Computed values

the gas-phase dissociative electron attachment e⁻ + ZrOCl2 → ZrCl2⁻ + O / PBE0-D3(BJ)//ωB97X-D3(BJ) (remark: not checked against measurements) / thermochemical threshold E$_{th}$(0 K): 6.10 eV
gas-phase reaction AlMe2(NMe2) → AlMe(NMe2) + Me / a collision-limit estimate on PBE0-D3(BJ) (remark: not checked against measurements) / log10 of an upper bound on the high-pressure rate constant in s⁻¹ at 200 °C: -18.8 / log10 of an upper bound on the high-pressure rate constant in s⁻¹ at 300 °C: -12.3 / log10 of an upper bound on the high-pressure rate constant in s⁻¹ at 400 °C: -7.7
zinc monosulfide (#186), (11$\bar{2}$0) PSF, periodic array of 1/2[1$\bar{1}$01] faults at 31 Å intervals / TASK on r2SCAN geometries (remark: not checked against measurements; a shift away from the gap comes only from the repetition) / calculated bandgap narrowing: 0.056 eV / valence band maximum relative to that of the perfect crystal: 0.066 eV / conduction band minimum relative to that of the pristine bulk: 0.010 eV
surface vacancy in fcc Rh(110), without surface reconstruction / RPBE (remark: the same calculation in r2SCAN missed its lab check on pure metals' adatoms) / migration energy barrier in the [$\bar{1}$10] direction: 1.09 eV / activation energy for diffusion parallel to [$\bar{1}$10] (sum of formation and migration energies): 1.55 eV / migration energy barrier transverse to [$\bar{1}$10]: 1.40 eV / E$_{a}$ (E$_{f}$ + E$_{m}$) for diffusion across [$\bar{1}$10]: 1.86 eV
gas-phase dissociative electron attachment e⁻ + Ta(NEt2)3 → Ta(NEt2)2⁻ + NEt2 / r2SCAN-D4//ωB97X-D3(BJ) (remark: not checked against measurements; a ground state's spin is unsure) / thermochemical threshold E$_{th}$(0 K): 3.36 eV
gaseous AsMe2(SMe), name: (methanethiolato)dimethylarsine / ωB97M-V without VV10//ωB97X-D3(BJ) (remark: not checked against measurements) / orientationally averaged static electronic polarizability: 14.3 Å3
an O vacancy near the interface of amorphous HfO2 on amorphous In2O3, 1.3 Å into the amorphous In2O3 from interface 1, at a site bonded to 1 Hf + 3 In, Fermi level at the VBM of amorphous In2O3, against O2 molecules / HSE06 hybrid DFT (remark: one site in one model; not converged with the cell's size; not checked against measurements) / ΔH$_{f}$ (q = 0): 3.65 eV
Si$_{0.5}$Ge$_{0.5}$(100) slab with one Si-bound OH and one Ge-bound H per dimer, alternating between the two sides of the row, O atom (bonded to 2 Si of the surface; one of 3 alike) of reacted O3 (split into 3 × O (on Si)), θ = 0.82 nm⁻² / HSE06 ΔSCF on r2SCAN+rVV10 geometries (remark: not checked against measurements; one random arrangement of the alloy; other products may be lower) / O 1s core-level shift (CLS) from O bonded to O in the free O$_{3}$ molecule: -6.34 eV
a-SiO$_{2}$ slab with 4.1 surface OH per nm², reaction O-[C2H6ClSi]* + HfCl4 → O-HfCl3* + [C2H6ClSi]Cl at a full inhibitor layer of dichlorodimethylsilane (bound by SiMe2Cl2 + H* → SiC2H6Cl* + HCl; 2.8 per nm²), less one molecule per cell,, A = 1.45 nm², P = 10 Pa / transition-state theory on r2SCAN+rVV10 (remark: not checked against measurements; one patch of a glass that a learned potential made; the slab has a lower form; with estimated vibrations) / log10 of the site-normalized net reaction rate in s⁻¹ at 150 °C, with competing channels neglected: -16.0 / log10 of the site-normalized net reaction rate in s⁻¹ at 250 °C, with competing channels neglected: -13.1 / log10 of the site-normalized net reaction rate in s⁻¹ at 350 °C, with competing channels neglected: -11.1
InGaZnO$_{4}$ (amorphous), Zn atom (bonded to 4 O at 1.91 to 2.02 Å), pristine, quenched model 2 / LAK on r2SCAN geometries (remark: such values missed their lab check; a learned potential made the glass) / electric quadrupole interaction constant C_Q(⁶⁷Zn): 21.8 MHz
gas-phase ion-pair formation e⁻ + MeCpH → C6H7⁺ (SMILES [CH2]C1=CC=CC1) + H⁻ + e⁻, parent molecule: 1-methylcyclopentadiene / PBE0-D3(BJ)//ωB97X-D3(BJ) (remark: not checked against measurements) / thermochemical threshold E$_{th}$(0 K): 9.69 eV
bare β-Si3N4(0001), etch step CHF3(g) → CHF (on 1 N) + 2 F (each on 1 Si), with the surface's Si-N parted (CHF3 breaking its C-F bond), 1.50 nm² cell / HSE06-D3(BJ)//r2SCAN+rVV10 (remark: not checked against measurements; the surface is metastable, as it has a lower form) / barrier height above the first point on the reaction path: 0.25 eV / transition-state energy relative to the separated reactants: -0.52 eV / energy barrier for the reverse reaction: 4.90 eV
SiMe2(NMe2)2 adsorbed on W(110), with half a layer of O in threefold hollows (2×1), intact molecule, surface coverage 0.88 nm^-2 / vdW-DF2 (remark: not checked against measurements) / E$_{ads}$ (negative for stable adsorption): -0.65 eV
single gas-phase pair of neutral Y and I atoms, lowest-energy state found, zero impact parameter, as a function of c.m. collision energy / scalar-relativistic MP2 (remark: not checked against measurements) / closest-approach distance at 3000 eV: 0.4986 Å
a-HfO$_{2}$ slab with 6.7 surface OH per nm², reaction O-[C4H12NSi]* + HfCp2Me2 → O-Hf(C5H5)2Me* + [C4H12NSi]Me (HfCp2Me2 = bis(cyclopentadienyl)dimethylhafnium) at a full inhibitor layer of bis(dimethylamino)dimethylsilane (bound by SiMe2(NMe2)2 + H* → SiC4H12N* + C2H7N; 1.7 per nm²), less one molecule per cell,, 1.19 nm² of surface per supercell / HSE06-D3(BJ)//r2SCAN+rVV10 (remark: not checked against measurements; an unconfirmed saddle; one patch of a glass that a learned potential made; other bonds change too) / transition-state energy relative to the separated reactants: 1.51 eV / activation barrier from the adsorbed state: 2.95 eV
an isolated pair of neutral Ge and In atoms, lowest electronic state found / scalar-relativistic r2SCAN / E$_{HOMO}$ at R = 1.4 Å: -5.50 eV / E$_{HOMO}$ at R = 1.5 Å: -5.32 eV / E$_{HOMO}$ at R = 1.6 Å: -5.15 eV / E$_{HOMO}$ at R = 1.8 Å: -4.84 eV / E$_{HOMO}$ at R = 2 Å: -4.48 eV / E$_{HOMO}$ at R = 2.2 Å: -4.69 eV